First-principles data

| formula | case | method | remark | result |
|---|---|---|---|---|
| gaseous GeBr2I2 | name: dibromodiiodogermane | r2SCAN-D4//ωB97X-D3(BJ) | this method's mean absolute error is over its lab check's limit | vertical IP 9.24 eV |
| gaseous Ti(NCO)4 | name: tetrakis(isocyanato)titanium | PBE0-D3(BJ)//ωB97X-D3(BJ) | not checked against measurements | vertical IP 10.57 eV; first adiabatic ionization energy 10.46 eV; VEA 2.28 eV; electron affinity (adiabatic) 2.86 eV; VDE (anion) 3.57 eV |
| gaseous B(SH)3 | name: tris(sulfanyl)borane | B2GP-PLYP-D3(BJ)//ωB97X-D3(BJ) | not checked against measurements | vertical IP 9.74 eV; first adiabatic ionization energy 9.56 eV |
| gaseous SiMeF | name: fluoro(methyl)silicon | PBE0-D3(BJ)//ωB97X-D3(BJ) | not checked against measurements | vertical IP 8.95 eV; first adiabatic ionization energy 8.64 eV; VEA 0.40 eV; VDE (anion) 0.62 eV |
| gaseous Zr(OMe)4 | name: tetramethoxozirconium | r2SCAN-D4//ωB97X-D3(BJ) | not checked against measurements | vertical IP 8.56 eV; first adiabatic ionization energy 8.66 eV |
| gaseous WF(NH2) | name: amidofluorotungsten | ωB97M-V//ωB97X-D3(BJ) | not checked against measurements; a ground state's spin is unsure | vertical IP 7.77 eV; first adiabatic ionization energy 7.62 eV; VEA 0.17 eV; electron affinity (adiabatic) 0.79 eV |
| gaseous Rh(C5Me5)(CO)2 | name: dicarbonyl(pentamethylcyclopentadienyl)rhodium | B2GP-PLYP-D3(BJ)//ωB97X-D3(BJ) | not checked against measurements | vertical IP 6.83 eV; first adiabatic ionization energy 6.67 eV; electron affinity (adiabatic) 0.43 eV; VDE (anion) 1.17 eV |
| gaseous SiF2(NEtMe) | name: (ethylmethylamido)difluorosilicon | CCSD(T)//ωB97X-D3(BJ) | not checked against measurements; spin-contaminated | vertical IP 8.15 eV |
| gaseous WOCl4(NHMe2) | name: tetrachloro(dimethylamine)oxotungsten | ωB97M-V//ωB97X-D3(BJ) | not checked against measurements | vertical IP 10.79 eV; first adiabatic ionization energy (cation fragmented but still loosely held together) 8.80 eV; VEA 3.23 eV; electron affinity (adiabatic) 3.52 eV; VDE (anion) 3.73 eV |
| gaseous Ga(allyl)Me | name: (allyl)(methyl)gallium | CCSD(T)//ωB97X-D3(BJ) | not checked against measurements | vertical IP 6.86 eV; first adiabatic ionization energy 5.94 eV; VEA 0.93 eV; electron affinity (adiabatic) 1.35 eV; VDE (anion) 1.67 eV |
| gaseous In(acac)3 | name: tris(acetylacetonato)indium | ωB97M-V//ωB97X-D3(BJ) | not checked against measurements | vertical IP 8.23 eV; first adiabatic ionization energy 7.55 eV; electron affinity (adiabatic) 0.16 eV; VDE (anion) 0.64 eV |
| gaseous GeH2(NH2) | name: amidodihydridogermanium | PBE0-D3(BJ)//ωB97X-D3(BJ) | not checked against measurements | vertical IP 7.81 eV; first adiabatic ionization energy 6.89 eV; VEA 0.54 eV; electron affinity (adiabatic) 1.30 eV; VDE (anion) 2.09 eV |
| gaseous ZnMe(NCO) | name: (isocyanato)(methyl)zinc | ωB97M-V//ωB97X-D3(BJ) | not checked against measurements | vertical IP 10.45 eV; first adiabatic ionization energy 10.22 eV; electron affinity (adiabatic) 0.22 eV; VDE (anion) 1.30 eV |
| gaseous VOF3 | name: trifluorooxovanadium | CCSD(T)//ωB97X-D3(BJ) | not checked against measurements | vertical IP 14.29 eV; first adiabatic ionization energy 13.33 eV |
| gaseous MoO2H2 | name: dihydridodioxomolybdenum | PBE0-D3(BJ)//ωB97X-D3(BJ) | not checked against measurements | vertical IP 11.80 eV; adiabatic IE with rearrangement upon ionization 8.49 eV; VEA 1.78 eV; electron affinity (adiabatic) 2.34 eV; VDE (anion) 2.85 eV |
| gaseous GeH3(NEtMe) | name: (ethylmethylamino)germane | B2GP-PLYP-D3(BJ)//ωB97X-D3(BJ) | not checked against measurements | vertical IP 8.24 eV; first adiabatic ionization energy 7.59 eV |
| gaseous MgEtCl | name: chloro(ethyl)magnesium | CCSD(T)//ωB97X-D3(BJ) | not checked against measurements | vertical IP 9.27 eV; first adiabatic ionization energy 8.55 eV; electron affinity (adiabatic) 0.54 eV; VDE (anion) 1.11 eV |
| gaseous GaMe2(SiH3) | name: dimethyl(silyl)gallium | r2SCAN-D4//ωB97X-D3(BJ) | not checked against measurements | vertical IP 8.83 eV; first adiabatic ionization energy 8.02 eV; electron affinity (adiabatic) 0.51 eV; VDE (anion) 1.20 eV |
| gaseous SbF3 | name: antimony trifluoride | r2SCAN-D4//ωB97X-D3(BJ) | not checked against measurements | vertical IP 12.04 eV; first adiabatic ionization energy 11.80 eV; electron affinity (adiabatic) 1.04 eV; VDE (anion) 2.82 eV |
| gaseous OsMe2 | name: dimethylosmium | ωB97M-V//ωB97X-D3(BJ) | not checked against measurements | vertical IP 7.51 eV; first adiabatic ionization energy 7.49 eV; VEA 0.62 eV; electron affinity (adiabatic) 1.15 eV; VDE (anion) 1.83 eV |
| gaseous GaMe3(AsH3) | name: (arsine)trimethylgallium | ωB97M-V//ωB97X-D3(BJ) | not checked against measurements | vertical IP 9.08 eV; first adiabatic ionization energy 8.05 eV |
| gaseous MnO2 | name: manganese dioxide | CCSD(T)//ωB97X-D3(BJ) | spin-contaminated | vertical IP 10.64 eV |
| gaseous SiI4 | name: silicon tetraiodide | ωB97M-V//ωB97X-D3(BJ) | - | vertical IP 9.49 eV |
| gaseous AuBr2 | name: gold dibromide | PBE0-D3(BJ)//ωB97X-D3(BJ) | not checked against measurements | vertical IP 9.92 eV; VEA 4.02 eV; electron affinity (adiabatic) 4.10 eV; VDE (anion) 4.21 eV |